Tetrakis(dimethylamido)hafnium adsorbed on a full inhibitor layer of butylsilane (bound by SiH3(nBu) → SiC4H10* + H2; 6.3 per nm²), less one molecule per cell, on bare Ru(0001) (1.57 nm² cell, gas at 10 Pa) was studied in transition-state theory on optB88-vdW//r2SCAN+rVV10 (remark: not checked against measurements; the reference layer relaxed to a lower form; with estimated vibrations), where its log10 of the fractional coverage of physisorbed or chemisorbed intact molecules in equilibrium with the gas at 250 °C, not counting reactions equals -8.0. Tetrakis(dimethylamido)hafnium adsorbed on a full inhibitor layer of HCOOH (bound by HCOOH + OH* → CHO2* + H2O; 6.7 per nm²), less one molecule per cell, on OH-terminated amorphous HfO2 (6.7 OH nm⁻²) (1.19 nm² surface unit cell, gas-phase pressure of 10 Pa) was studied in transition-state theory on r2SCAN+rVV10 (remark: not checked against measurements; one patch of a glass that a learned potential made; with estimated vibrations), where its log10 of the fractional coverage of physisorbed or chemisorbed intact molecules in equilibrium with the gas at 250 °C, not counting reactions equals -8.4. Within transition-state theory on optB88-vdW//r2SCAN+rVV10, RuO4 adsorbed on a full inhibitor layer of hexafluoroacetylacetone (enol) (bound by Hhfac → C5HO2F6* + ½ H2; 2.8 per nm²), less one molecule per cell, on clean TiN (100) facet (1.78 nm² surface unit cell, gas-phase pressure of 10 Pa) (remark: not checked against measurements; its electronic state is in doubt; with estimated vibrations) is found to have a log10 of the fractional coverage of physisorbed or chemisorbed intact molecules in equilibrium with the gas at 250 °C, not counting reactions of 0.0. Si3H8 adsorbed on H-passivated Si(110) with a single H bonded to every outermost Si atom (1.25 nm² surface unit cell, gas-phase pressure of 10 Pa) was studied in transition-state theory on ωB97M-V//r2SCAN+rVV10 (remark: not checked against measurements), where its log10 of the fractional coverage of physisorbed or chemisorbed intact molecules in equilibrium with the gas at 250 °C, not counting reactions equals -8.7. Within transition-state theory on r2SCAN+rVV10, HfCl4 adsorbed on a full inhibitor layer of bis(dimethylamino)dimethylsilane (bound by SiMe2(NMe2)2 → SiC4H12N* + C2H6N*; 1.3 per nm²) on clean distorted cubic-phase TaN(100) (1.54 nm² surface unit cell, gas-phase pressure of 10 Pa) (remark: not checked against measurements; its electronic state is in doubt; the ideal slab's distortion is peculiar to this cell; with estimated vibrations) is found to have a log10 of the fractional coverage of physisorbed or chemisorbed intact molecules in equilibrium with the gas at 250 °C, not counting reactions of 0.0. Bis(ethylcyclopentadienyl)ruthenium adsorbed on clean Cu(110) surface (1.08 nm² surface unit cell, gas-phase pressure of 10 Pa) was studied in transition-state theory on rev-vdW-DF2//r2SCAN+rVV10 (remark: this method missed its lab check on desorption; crowded by its periodic images), where its log10 of the fractional coverage of physisorbed or chemisorbed intact molecules in equilibrium with the gas at 250 °C, not counting reactions equals -4.5. Triisobutylaluminium adsorbed on a full inhibitor layer of (dimethylamino)trimethylsilane (bound by SiMe3(NMe2) → SiC5H14N* + ½ H2; 2.0 per nm²), less one molecule per cell, on bare W(110) (1.48 nm² cell, gas at 10 Pa) was studied in transition-state theory on rev-vdW-DF2//r2SCAN+rVV10 (remark: not checked against measurements; with estimated vibrations), where its log10 of the fractional coverage of physisorbed or chemisorbed intact molecules in equilibrium with the gas at 250 °C, not counting reactions equals -0.1. Dicarbonyl(methylcyclopentadienyl)(nitrosyl)molybdenum adsorbed on a full inhibitor layer of aniline (bound by aniline → C6H6N* + ½ H2; 2.6 per nm²) on clean Mo(110) surface (1.54 nm² surface unit cell, gas-phase pressure of 10 Pa) was studied in transition-state theory on optB88-vdW//r2SCAN+rVV10 (remark: not checked against measurements; with estimated vibrations), where its log10 of the fractional coverage of physisorbed or chemisorbed intact molecules in equilibrium with the gas at 250 °C, not counting reactions equals -6.7. MoCl5 adsorbed on a full inhibitor layer of (dimethylamino)dimethyl(3,3,3-trifluoropropyl)silane (bound by SiMe2(C2H4CF3)(NMe2) + H* → SiC5H10F3* + C2H7N; 2.1 per nm²) on OH-terminated amorphous SiO2 (4.1 OH nm⁻²) (1.45 nm² surface unit cell, gas-phase pressure of 10 Pa) was studied in transition-state theory on HSE06-D3(BJ)//r2SCAN+rVV10 (remark: not checked against measurements; one patch of a glass that a learned potential made; the slab has a lower form; with estimated vibrations), where its log10 of the fractional coverage of physisorbed or chemisorbed intact molecules in equilibrium with the gas at 400 °C, not counting reactions equals -8.4. Within transition-state theory on optB88-vdW//r2SCAN+rVV10, H2 adsorbed on wurtzite CoO(0001) with 5.7 bridging OH per nm² (a model of cobalt's native oxide), carrying the product of RuCp2 → C10H9Ru* + H* (by C-H scission, and then H2O leaves to the gas, taking the surface's OH with it) (1.40 nm² surface unit cell, gas-phase pressure of 10 Pa) (remark: not checked against measurements; the precursor's own reaction is doubtful; this method nearly closes the oxide's gap) is found to have a log10 of the fractional coverage of physisorbed or chemisorbed intact molecules in equilibrium with the gas at 250 °C, not counting reactions of -7.8. H2 adsorbed on amorphous WO3 with 4.1 OH per nm² (a model of tungsten's native oxide), carrying the product of O-H* + MoCp2H2 → O-MoH2(C5H5)* + CpH (1.46 nm² surface unit cell, gas-phase pressure of 10 Pa) was studied in transition-state theory on optB88-vdW//r2SCAN+rVV10 (remark: not checked against measurements; one patch of a glass that a learned potential made), where its log10 of the fractional coverage of physisorbed or chemisorbed intact molecules in equilibrium with the gas at 250 °C, not counting reactions equals -7.9. MoO2Cl2 adsorbed on a full inhibitor layer of pyridine (bound by pyridine → C5H4N* + H*; 2.0 per nm²), less one molecule per cell, on amorphous MoO3 with 4.1 OH per nm² (a model of molybdenum's native oxide) (1.46 nm² cell, gas at 10 Pa) was studied in transition-state theory on r2SCAN+rVV10 (remark: not checked against measurements; a better pose may have been missed; its electronic state is in doubt; one patch of a glass that a learned potential made; with estimated vibrations), where its log10 of the fractional coverage of physisorbed or chemisorbed intact molecules in equilibrium with the gas at 400 °C, not counting reactions equals -5.3. Within transition-state theory on r2SCAN+rVV10, H2 adsorbed on amorphous TiO2 with 4.1 OH per nm², carrying the product of O-H* + Ru(chd)(CO)3 → O-Ru(CO)3(chd·H)* (1.46 nm² surface unit cell, gas-phase pressure of 10 Pa) (remark: not checked against measurements; one patch of a glass that a learned potential made) is found to have a log10 of the fractional coverage of physisorbed or chemisorbed intact molecules in equilibrium with the gas at 250 °C, not counting reactions of -8.3. Within transition-state theory on HSE06-D3(BJ)//r2SCAN+rVV10, tricarbonyl(trimethylenemethane)ruthenium adsorbed on a full inhibitor layer of aniline (bound by aniline → aniline*; 0.9 per nm²) on amorphous Al2O3 with 7.2 F per nm² (1.11 nm² cell, gas at 10 Pa) (remark: not checked against measurements; one patch of a glass that a learned potential made; the slab has a lower form; with estimated vibrations) is found to have a log10 of the fractional coverage of physisorbed or chemisorbed intact molecules in equilibrium with the gas at 250 °C, not counting reactions of -7.4. Methoxo(methyl)bis(methylcyclopentadienyl)hafnium adsorbed on bare C54-TiSi2(001) (1.57 nm² cell, gas at 10 Pa) was studied in transition-state theory on r2SCAN+rVV10 (remark: not checked against measurements; a lower, reacted state exists; the slab has a lower form), where its log10 of the fractional coverage of physisorbed or chemisorbed intact molecules in equilibrium with the gas at 250 °C, not counting reactions equals -0.9.